Simulation summary

With DFT-PBEsol, we obtain for CoCuCr2O8 (C2/m) a 50th-percentile optical transition energy of 1.510 eV.
Calculations on the (11-20) surface of NiAgCu4Al2 (R3m) (6.2 Å film) with DFT (r2SCAN) yield a D(E) averaged from about 0.2 eV below to about 0.2 eV above EF of 0.394 states/eV per atom.
Calculations on the (010) surface of Ca3Zn2Si4 (C2/m) (4.1 Å film) with DFT (r2SCAN) yield an electron work function of 3.7 eV.
Calculations on ordered Hf0.5Zr0.5B2 (P6/mmm) with DFT-PBEsol yield an incompressibility of 256 GPa.